Simulation summary

Hg0.0625Zn0.9375Te/MgSe0.75Te0.25 interface on a (001) ZnTe substrate / HSE06 + SOC / conduction-band offset (MgSe0.75Te0.25 minus Hg0.0625Zn0.9375Te) -0.068 eV / valence-band offset (Hg0.0625Zn0.9375Te minus MgSe0.75Te0.25) 1.219 eV / calculated band gap E_g of Hg0.0625Zn0.9375Te 1.778 eV / calculated band gap E_g of MgSe0.75Te0.25 2.929 eV
LiZn(111) contact to AlGa3N4(010) [wurtzite (11-20)] / r2SCAN+rVV10 with HSE06 band edges (remark: this method failed a lab check: a barrier's change between two metals on one substrate) / Φ_Bn 1.64 eV / Φ_Bp 2.10 eV
Tl(0001)/Al-terminated LiAlO2(101) interface / r2SCAN+rVV10 / metal–substrate distance 1.85 angstrom
Ag3Nb on a-SiO2 / r2SCAN with HSE06 band edges (remark: a learned potential made the glass; doubtful) / Φ_Bp 5.337 eV
PtSSe on MoTe2 / r2SCAN+rVV10 / interlayer binding energy per unit area 15.86 meV/Å^2 / d_int 3.687 angstrom / interface dipole 0.091 eV
P-4m2 AlGaAs2(001) [zincblende (100)] on I-42d ZnSnAs2(100), fit 4 / r2SCAN+rVV10 / closest atomic contact across the interface 2.42 angstrom
SiGe(110)/Ga2AsP(112) [zincblende (110)] interface, fit 2 / r2SCAN+rVV10 with HSE06 band edges (remark: not checked against measurements) / valence-band offset (SiGe minus Ga2AsP) 0.49 eV / conduction-band offset (SiGe minus Ga2AsP) -0.26 eV
CaF2(110)/Ca3AsN(100) interface / r2SCAN+rVV10 with HSE06 band edges / valence-band offset (CaF2 minus Ca3AsN) -6.42 eV / conduction-band offset (CaF2 minus Ca3AsN) 1.44 eV
HfAl3/c-BN(001) metal-semiconductor junction / r²SCAN / areal energy density of the interface 2.81 J/m2
Lu(10-10)/HfH2(101) stack / r2SCAN+rVV10 / ideal work of separation (W_sep) 2.59 J/m2 / minimum distance across the interface d_min 2.08 angstrom / contact potential across the interface -0.14 eV
Y2MoO6(010)/GdNbO4(010) interface / r2SCAN+rVV10 with HSE06 band edges (remark: 4f levels left out) / valence-band offset (Y2MoO6 minus GdNbO4) 0.29 eV / conduction-band offset (Y2MoO6 minus GdNbO4) -1.56 eV
BeSiN2(120)/BaAgP(10-12) interface / r2SCAN+rVV10 with HSE06 band edges / valence-band offset (BeSiN2 minus BaAgP) -2.71 eV / conduction-band offset (BeSiN2 minus BaAgP) 3.05 eV